crystal & space group & case & functional & result \\
\hline
rhombohedral Ag1 Bi1 Sn3 Te5 & R3m & temperature: 600 & PET-OMat, anharmonic (SCPH), on a structure that the potential relaxed and DFT didn't & lowest static frequency in the superlattice at 600 K by SCPH in a learned potential -1 cm⁻¹; static frequency of the softest mode that doubles the cell at 600 K by SCPH in a learned potential -1 cm⁻¹; static frequency of the lowest optical mode at Γ at 600 K by SCPH in a learned potential 21 cm⁻¹; static frequency of the lowest optical mode at Γ, if it's polar, at 600 K by SCPH in a learned potential 21 cm⁻¹; anharmonicity σ at 600 K by SCPH in a learned potential 0.56; volume at 600 K by SCPH in a learned potential 33.30 Å³ per atom \\
rhombohedral Cu1 Sb2 Te4 Tl1 & R3m & temperature: 600 & PET-OMat, anharmonic (SCPH), on a structure that the potential relaxed and DFT didn't & lowest static frequency in the superlattice at 600 K by SCPH in a learned potential 9 cm⁻¹; static frequency of the softest mode that doubles the cell at 600 K by SCPH in a learned potential 9 cm⁻¹; static frequency of the lowest optical mode at Γ at 600 K by SCPH in a learned potential 14 cm⁻¹; static frequency of the lowest optical mode at Γ, if it's polar, at 600 K by SCPH in a learned potential 14 cm⁻¹; anharmonicity σ, with zero-point motion, at 600 K by SCPH in a learned potential 0.51; volume at 600 K by SCPH in a learned potential 33.33 Å³ per atom \\